{"compound": "CrO2Cl2 adsorbed on the clean Cu(111) surface", "system": "non-dissociative adsorption, θ = 1.14 nm⁻²", "method": "rev-vdW-DF2", "d_min(O_ads-Cu_surf) [angstrom]": 2.00}